Simulation summary

With rev-vdW-DF2, we obtain for MoO2(HCl)(NH2) adsorbed on Mo/N-terminated β-Mo2N(001) (remark: a bond is so stretched that an adsorbate may be little more than its pieces; some starts fell apart, so it may be short-lived) a shortest bond from adsorbate Mo to surface Mo of 2.71 Å, a shortest bond from adsorbate N to surface Mo of 2.18 Å, a shortest bond from adsorbate O to surface Mo of 2.00 Å, a Cl-H bond length within the adsorbate of 1.33 Å, a Mo-N bond length within the adsorbate of 2.13 Å and a longest N-H bond length within the adsorbate of 1.03 Å.